DFT results

compound  symmetry  theory  result
Ga4In2BP7  Cm  hybrid DFT (HSE06)  theoretical maximum gap around the Fermi energy 1.485 eV; theoretical energy gap between occupied and unoccupied states 1.485 eV
Al4SrBaO8  P1  DFT-PBEsol  formation energy -3.1 eV per atom